1. gas-phase reaction [NbBr5]2 → 2 NbBr5: PBE0-D3(BJ) (remark: not checked against measurements) enthalpy of dissociation at 298 K 55.1 kJ mol⁻¹, molar reaction entropy Δ_rS_m at 298 K and 1 bar 194 J/(mol K)
2. zinc-blende GaAs, pair made of the hydrogen interstitial and the arsenic vacancy, charge -1, spin 1/2, about C1 symmetry, nucleus: As with 4 Ga at 2.44 to 2.48 Å, 2.48 Å from the atom with the most spin: DD-PBE0 on HSE06 geometries (remark: this charge is never the stable one) ⁷⁵As NQCC 21.7 MHz, net spin within the atom's Voronoi cell 0.057 electrons
3. interstitial H at the coincidence interface of tetragonal MoSi2(110) with TiN(001), 1 solute per 1.06 nm², 6:12 surface unit cell match, twist angle 1.7°, TiN strain 2.7% and -3.8%: RPBE (remark: the same calculation in r2SCAN missed its lab check; an idealized interface, with no sites tried inside the TiN) Rice-Wang strengthening energy per solute atom (positive = strengthening, negative = embrittling), solute remaining on the TiN surface 0.13 eV
4. Ge(GeH3)(OH)2-GeH3/H2O etch reaction (germanium cluster model, Ge-Ge bond breaking, NH3-assisted, aqueous), 3 added explicit waters, c(etchant) = 1 mol/L, along the associative path: ωB97M-V/C-PCM//B3LYP-D4 (remark: this method missed its lab check; ωB97M-V's barriers for Ge and SiGe are far above those from measured etch rates) Gibbs free energy barrier at 25 °C (largest rise from the reactants or any preceding minimum) 98.3 kJ mol⁻¹, log10 of the reaction rate per bond in 1/s from the Eyring equation at 25 °C with 1 M etchant -4.4
5. clean Cu(111), reaction BuNH2 → C4H10N* + H* (by N-H scission; BuNH2 = butylamine), 0.88 nm² supercell, gas pressure 10 Pa: transition-state theory on r²SCAN+rVV10 (remark: this method missed its lab check on sticking probabilities; assumes that the H is carried off) log10(r_net / s⁻¹) per site at 150 °C, competing reactions neglected -3.7, log10(r_net / s⁻¹) per site at 250 °C, competing reactions neglected -2.4, log10(r_net / s⁻¹) per site at 350 °C, competing reactions neglected -1.9, log10(r_net / s⁻¹) per site at 450 °C, competing reactions neglected -1.6
6. gaseous Rh(acac)(C4H6), name: (acetylacetonato)(butadiene)rhodium: ωB97X-D3(BJ) rhodium–oxygen distance (centre to ligand) 2.044 Å, shortest centre–ligand Rh–C bond distance 2.068 Å, max. central atom-ligand distance d(Rh-C) 2.110 Å, C4H6-Rh-O angle 135 degrees, θ(O–Rh–O) 90 °
7. amorphous InGaZnO4, In atom (with a share of the trapped electrons; neighbours O at 2.08, 2.10 and 2.36 Å; nearest metal Zn at 2.93 Å; 3.27 Å from the defect) at an O vacancy holding one H (charge -1; as H on metal; the missing O was bonded to 2 In, 1 Ga and 1 Zn; nearest metals Zn at 1.6 Å, Ga at 2.2 Å, In at 2.4 Å, Ga at 3.1 Å and In at 3.3 Å): DFT-r2SCAN (remark: not checked against measurements; a learned potential made the glass; metals trap two of the electrons, and in HSE06 such forms are almost never as stable as charge +1; without the cell's charged background, about 0.2 eV higher per unit of positive charge; with the core hole its sign may differ) initial-state contribution to the In 1s binding energy shift from the average over In atoms in the defect-free film 0.41 eV, In 1s binding energy shift in the initial-state approximation, relative to the same atom without the defect 0.81 eV
8. NbSi2 (P6222), randomly placed Si atoms on Nb sites, 3.2 per 100 lattice sites, or 10% of the Nb sites, atoms at rest, averaged over directions: LDA + Kubo-Greenwood on PBEsol geometries (remark: not checked against measurements; many defects may have changed form on relaxing) residual resistivity ρ0 165 μΩ cm, residual resistivity per unit defect concentration 52 μΩ cm per % of sites